[hybrid DFT (HSE06)] cuprous chromite (space group #63), Cd on the Cu site (CdCu), 1 in 8: computed widest gap near the Fermi level = 1.498 eV, computed gap between filled and empty levels = 0.000 eV [experimental value: undoped CuCrO2 (R-3m): band gap = 3.2 eV]
[hybrid DFT (HSE06)] Ca5As4P4 (space group #12), Bi on the As site (BiAs), 1 in 8: computed widest gap near the Fermi level = 1.389 eV, computed gap between filled and empty levels = 1.389 eV
[OFR2] Sc2MnS4 (space group #12): computed widest gap near the Fermi level = 0.935 eV, computed gap between filled and empty levels = 0.935 eV
[DFT (r2SCAN)] AgInGa4Te8 (space group C2), As substituting for Te (site 1 of 4), 12.5% As: computed widest gap near the Fermi level = 0.848 eV, computed gap between filled and empty levels = 0.000 eV